- amorphous InGaZnO4 (a-InGaZnO4), Ga atom (bonded to 4 O; 2.99 Å from the defect) at interstitial H (charge +1; as a hydroxyl; nearest metals In at 2.6 Å, In at 2.7 Å, Ga at 3.0 Å, Ga at 3.0 Å and Zn at 3.4 Å): DFT-r2SCAN (remark: such values missed their lab check; a learned potential made the glass) ⁷¹Ga C_Q -20.2 MHz, electric-field-gradient (EFG) asymmetry η 0.63
- non-crystalline In–Ga–Zn oxide with [In]:[Ga]:[Zn] = 2:1:1, Ga atom (bonded to 5 O; to 4 O without the defect; 3.59 Å from the defect) at an O vacancy holding one H (charge -1; as H on metal; the missing O was bonded to 2 In and 2 Zn; nearest metals Zn at 1.5 Å, Zn at 2.1 Å, In at 2.5 Å, In at 2.5 Å and In at 2.9 Å): HSE06 on r²SCAN geometries (remark: such values missed their lab check; a learned potential made the glass; it may ionize in a larger cell; metals trap two of the electrons, and in HSE06 such forms are almost never as stable as charge +1; includes a lasting rearrangement of the glass) ⁷¹Ga C_Q 21.3 MHz
- amorphous Ga2O3, Ga atom (bonded to 4 O; 2.32 Å from the defect) at interstitial H (charge +1; as a hydroxyl; nearest metals Ga at 2.2 Å, Ga at 2.3 Å, Ga at 2.6 Å, Ga at 2.9 Å and Ga at 2.9 Å): DFT-r2SCAN (remark: such values missed their lab check; a learned potential made the glass; includes a lasting rearrangement of the glass) ⁷¹Ga C_Q -21.7 MHz, electric-field-gradient (EFG) asymmetry η 0.52